Simulation summary

ordered CaZnSi0.5Ge0.5 (No. 187), neutral Zn vacancy (next to 3 Si), supercell size: 24 atoms | r²SCAN+SOC | density of states within about 0.4 eV of the Fermi level 0.234 states/eV per atom
Ti2W(010) surface (No. 11), 4.5 Å slab | SevenNet-0 (machine-learned potential) | surface energy 2.17 J/m2
Hf5Te4 (No. 87), Sc-on-Hf substitution (13-fold site), sublattice concentration 1/15 | optB88-vdW (remark: doubtful: it includes the strain energy of another functional's geometry) | substitution energy -0.97 eV
Sn3S5Se (No. 157), sheet, 2 layers thick | HISS | mean electron effective mass 0.35 m_e
chalcopyrite copper indium diselenide (No. 122) | GGA-PBEsol | theoretical gap between filled and empty levels 0.000 eV
RhCu5Al6(010) surface (No. 65), 12.6 Å slab | GGA-PBEsol | theoretical band gap 0.00 eV
Cd2HgS2Te (Imm2), (100) surface, 12.9 Å film | HISS | electron affinity 4.09 eV
CaPdZnGa(11-20) surface (No. 160), 6.5 Å slab | mBEEF (remark: doubtful: it includes the strain energy of another functional's geometry) | surface energy 0.98 J/m2
NaTaN2 (No. 122), neutral native Ta interstitial, supercell size: 32 atoms | r²SCAN | largest shift of a host atom 1.052 Å
Mo2Si (No. 140), neutral O interstitial, supercell size: 24 atoms | r²SCAN | density of states within about 0.4 eV of the Fermi level 0.610 states/eV per atom
BaZnSn2 (No. 15), Cu-on-Zn substitution, sublattice concentration 1/8 | r²SCAN | density of states within about 0.4 eV of the Fermi level 0.289 states/eV per atom
Ba3ScIr2O9 (No. 164), K-on-Ba substitution (site 1 of 2), sublattice concentration 1/6 | MS-PBEl (remark: doubtful: it includes the strain energy of another functional's geometry) | substitution energy 3.17 eV